ordered AlP0.5Sb0.5 [No. 26], zinc incorporated on the aluminum sublattice (ZnAl) (site 2 of 2), 1/16 substitution by hybrid DFT (HSE06) -> calculated maximum gap around the Fermi energy 1.204 eV, calculated occupied-unoccupied gap 0.000 eV
La2SnO [P4/nmm] by SevenNet-0 (machine-learned potential) -> formation energy -1.94 eV/atom